the gas-phase protolysis CuCl + CH3CH2OH → Cu(CH3CH2O) + HCl was studied in CCSD(T)//ωB97X-D3(BJ) (remark: the same calculation in ωB97M-V missed its lab check on transition metals' reaction enthalpies), where its ΔH of reaction at 298 K equals 118.0 kJ/mol.

the gas-phase reaction Hf(MeCp)2(CH3)2 + SiH3OSiOSiH3 → Hf(Si(CH3)(OSiH3)2)(MeCp)2(CH3) (second reactant: a molecular model of a twofold Si, which is a silylene; surface modeled: silica) was studied in r2SCAN-D4//ωB97X-D3(BJ) (remark: not checked against measurements), where its ΔH of reaction at 298 K equals -179.9 kJ/mol.

the gas-phase protonolysis MoO2I2 + (CH3)2NNH2 → MoO2(CH3N(CH3)NH)I + HI was studied in ωB97M-V//ωB97X-D3(BJ) (remark: this method missed its lab check on transition metals' reaction enthalpies), where its ΔH of reaction at 298 K equals -14.0 kJ/mol, its reaction Gibbs energy ΔrG at 100 °C and 1 bar equals -1.8 kJ/mol, its reaction Gibbs energy ΔrG at 200 °C and 1 bar equals 1.4 kJ/mol, its reaction Gibbs energy ΔrG at 300 °C and 1 bar equals 4.3 kJ/mol and its reaction Gibbs energy ΔrG at 400 °C and 1 bar equals 7.2 kJ/mol.

Within PW6B95-D3(BJ)//ωB97X-D3(BJ), the gas-phase oxidative addition Rh(hfac)(CO)2 + N2H4 → Rh(hfac)(NH2)2(CO)2 (hfac: hexafluoroacetylacetonate) (remark: the same calculation in ωB97M-V missed its lab check on transition metals' reaction enthalpies; a species has a lower, rearranged form) is found to have a ΔH of reaction at 298 K of 34.7 kJ/mol.

Within ωB97M-V//ωB97X-D3(BJ), the gas-phase reaction MoOCl3I + HI → MoOCl2I2 + HCl (remark: this method missed its lab check on transition metals' reaction enthalpies) is found to have a ΔH of reaction at 298 K of 1.5 kJ/mol, a reaction Gibbs energy ΔrG at 100 °C and 1 bar of 0.5 kJ/mol, a reaction Gibbs energy ΔrG at 200 °C and 1 bar of 0.7 kJ/mol, a reaction Gibbs energy ΔrG at 300 °C and 1 bar of 0.9 kJ/mol and a reaction Gibbs energy ΔrG at 400 °C and 1 bar of 1.2 kJ/mol.

Within ωB97M-V//ωB97X-D3(BJ), the gas-phase protolysis SiH(N(CH3)2)3 + CH3SH → SiH(N(CH3)2)2(SCH3) + HN(CH3)2 is found to have a ΔH of reaction at 298 K of 6.9 kJ/mol, a reaction Gibbs energy ΔrG at 100 °C and 1 bar of 1.9 kJ/mol, a reaction Gibbs energy ΔrG at 200 °C and 1 bar of 0.7 kJ/mol, a reaction Gibbs energy ΔrG at 300 °C and 1 bar of -0.5 kJ/mol and a reaction Gibbs energy ΔrG at 400 °C and 1 bar of -1.6 kJ/mol.

the gas-phase reaction SiCl(CH3)3 + CH3SH → SiCl(CH3)2(SCH3) + CH4 was studied in ωB97M-V//ωB97X-D3(BJ), where its ΔH of reaction at 298 K equals -58.6 kJ/mol, its reaction Gibbs energy ΔrG at 100 °C and 1 bar equals -52.9 kJ/mol, its reaction Gibbs energy ΔrG at 200 °C and 1 bar equals -50.9 kJ/mol, its reaction Gibbs energy ΔrG at 300 °C and 1 bar equals -48.6 kJ/mol and its reaction Gibbs energy ΔrG at 400 °C and 1 bar equals -46.3 kJ/mol.

the gas-phase abstraction Ru(cymene)(tmm) + F → Ru(cyclo[C(CH(CH3)2)CHCHC(CH2)CHCH])(tmm) + HF (cymene: p-cymene, tmm: trimethylenemethane) was studied in ωB97M-V//ωB97X-D3(BJ) (remark: this method missed its lab check on transition metals' reaction enthalpies), where its ΔH of reaction at 298 K equals -175.8 kJ/mol, its reaction Gibbs energy ΔrG at 100 °C and 1 bar equals -180.1 kJ/mol, its reaction Gibbs energy ΔrG at 200 °C and 1 bar equals -181.6 kJ/mol, its reaction Gibbs energy ΔrG at 300 °C and 1 bar equals -183.2 kJ/mol and its reaction Gibbs energy ΔrG at 400 °C and 1 bar equals -184.9 kJ/mol.

the homogeneous gas reaction W(CH3)6 + SiCl2 → W(SiCl2CH3)(CH3)5 (bond insertion) was studied in ωB97M-V//ωB97X-D3(BJ) (remark: this method missed its lab check on transition metals' reaction enthalpies), where its ΔH of reaction at 298 K equals -219.5 kJ/mol, its reaction Gibbs energy ΔrG at 100 °C and 1 bar equals -152.2 kJ/mol, its reaction Gibbs energy ΔrG at 200 °C and 1 bar equals -133.7 kJ/mol, its reaction Gibbs energy ΔrG at 300 °C and 1 bar equals -115.3 kJ/mol and its reaction Gibbs energy ΔrG at 400 °C and 1 bar equals -97.1 kJ/mol.

the gas-phase addition reaction of WO2Cl2 with HF giving WO(OH)Cl2F was studied in ωB97M-V//ωB97X-D3(BJ) (remark: not checked against measurements), where its ΔH of reaction at 298 K equals -67.0 kJ/mol, its reaction Gibbs energy ΔrG at 100 °C and 1 bar equals -16.3 kJ/mol, its reaction Gibbs energy ΔrG at 200 °C and 1 bar equals -2.5 kJ/mol, its reaction Gibbs energy ΔrG at 300 °C and 1 bar equals 11.2 kJ/mol and its reaction Gibbs energy ΔrG at 400 °C and 1 bar equals 24.7 kJ/mol.

the gas-phase reaction Hf(NH2)2F2 + NH3 → Hf(NH2)3F + HF was studied in ωB97M-V//ωB97X-D3(BJ) (remark: this method missed its lab check on transition metals' reaction enthalpies), where its ΔH of reaction at 298 K equals 114.0 kJ/mol, its reaction Gibbs energy ΔrG at 100 °C and 1 bar equals 117.3 kJ/mol, its reaction Gibbs energy ΔrG at 200 °C and 1 bar equals 117.6 kJ/mol, its reaction Gibbs energy ΔrG at 300 °C and 1 bar equals 117.7 kJ/mol and its reaction Gibbs energy ΔrG at 400 °C and 1 bar equals 117.5 kJ/mol.

the gas-phase reaction MoO2(acac)2 + SiH(NH2)3 → MoH(O)2(acac) + Si(NH2)3(OC(CH3)(CHC(O)(CH3))) (second reactant: a molecular model of a hydride on nitride; surface modeled: silicon nitride; acac: acetylacetonate) was studied in PW6B95-D3(BJ)//ωB97X-D3(BJ) (remark: not checked against measurements), where its ΔH of reaction at 298 K equals 42.9 kJ/mol.